DFT results

| Formula | Space group | System | measured | Method | Remark | Ionization energy [eV] |
|---|---|---|---|---|---|---|
| In2AlP3 | I-4m2, #119 | (100) surface plane, 6.1 Å thin film | - | PBEsol | - | 5.32 |
| MnBr2 | - | sheet | - | PBE+U | - | 6.61 |
| NbSeSI2 | - | isolated sheet | - | LDA+SOC | - | 5.33 |
| CuPt-ordered InGaSb2 | - | (11-20) surface plane, 8.9 Å thin film | - | HSE06 | - | 4.92 |
| Cs2AgGaCl6 | P-3m1, #164 | (11-20) surface plane, 7.4 Å thin film | - | PBE | - | 5.61 |
| rhombohedral Al4C3 | R-3m | (11-20) surface, 8.4 Å film | - | PBE+D3(BJ) | - | 4.65 |
| Bi4SeTe5 | - | isolated sheet | - | HSE06+D3(BJ) | - | 5.69 |
| BCT-ZnO | - | (100) surface plane, 11.1 Å thin film | ZnO (P63mc): ionisation energy = 7.82 eV (photoemission threshold) | PBE | - | 5.49 |
| RuS2 | Pnnm, #58 | (001) surface plane, 9.0 Å thin film | - | PBE | - | 4.92 |
| tetragonal HfO2 | - | (101) surface plane, 11.9 Å thin film | - | PBE | - | 6.75 |
| In2TeS | Pmn2_1, #31 | (100) surface plane, 4.3 Å thin film | - | PBE | - | 5.49 |
| Sb2Te3 | - | isolated sheet | - | PBE | - | 5.04 |
| HgZnS2 | P3m1, #156 | (11-20) surface plane, 8.0 Å thin film | - | HSE06@PBE | - | 6.63 |
| SnSi2Ge3 | I-4m2, #119 | (100) surface plane, film thickness: 8.1 Å, termination: H | - | PBEsol | - | 4.36 |
| WSSe | R3m, #160 | isolated sheet, 2L | - | WC | doubtful | 4.53 |
| hexagonal InGaO3 | P6_3/mmc, #194 | (10-10) surface plane, 11.5 Å thin film | - | PBEsol | - | 6.04 |
| CdZnO2 | R3m, #160 | (11-20) surface plane, 3.4 Å thin film | - | PBE+D3(BJ) | - | 5.50 |
| InSb-I | - | (110) surface plane, 14.1 Å thin film | ionisation energy = 4.77 eV (single crystal, (110) face, photoelectric threshold) | AM05 | - | 4.47 |
| SiC | P-6m2 | sheet, 2 layers | SiC (phase not stated): ionisation energy = 6.46 eV (p-type; sum of electron affinity and band gap) | LDA | doubtful | 5.45 |
| beta-GaSe | - | isolated sheet, 1 monolayer | GaSe (phase not stated): ionisation energy = 5.4 eV | HSE06@PBE | - | 6.29 |
| In2GaAl2Sb5 | R3m, #160 | (11-20) surface plane, 6.8 Å thin film | - | PBE | - | 4.73 |
| wurtzite BN | - | (11-20) surface plane, 3.8 Å thin film | - | HSE06@PBE | - | 7.08 |
| Sn3PtS2Se6 | - | sheet | - | PBEsol | doubtful | 5.87 |
| AgCu3O2 | Cmce, #64 | (110) surface plane, 8.7 Å thin film | - | r2SCAN+D4 | - | 5.54 |